Calculated properties

Q: What does r2SCAN give for the neutral point defect In_Ga (site 2 of 7) in As8Ga7In (Pm) (supercell size: 32 atoms)?
A: The mean outward shift of the defect site's first shell of neighbours is 0.115 Å and the largest shift of a host atom is 0.143 Å.

Task: estimate the PBEsol result for a (100) slab of KLiTe2Zn (I-4m2) (8.7 Å thick).
Answer: calculated band gap 1.25 eV

Q: What does EV93 give for the (101) surface of Ba2CaCu2ZnO6 (P4/mmm) (7.3 Å film)?
A: The density of states within about 0.2 eV of the Fermi level is 0.431 states/eV per atom.

Task: estimate the HISS result for a (110) slab of KNaRbSb (F-43m) (8.6 Å thick).
Answer: calculated band gap 0.79 eV

Task: estimate the TASK result for a (010) slab of AsKLi2 (Pmmn) (9.9 Å thick) (remark: doubtful).
Answer: calculated smallest direct gap 2.490 eV

Q: What does r2SCAN give for CoNi3Sc4 (P4/mmm) (remark: doubtful)?
A: The volume is 15.6 Å³ per atom.

Q: What does r2SCAN give for a (001) slab of Al2CNb3 (P4132) (7.1 Å thick)?
A: The mean distance to the nearest neighbour is 2.259 Å, the distance between the film's outermost nuclei is 6.167 Å and the shortest distance between two atoms is 1.964 Å.

Q: What does SevenNet-l3i5 (machine-learned potential) give for CaAlGeO4F (C2/c)?
A: The elastic Debye temperature is 568.7 K.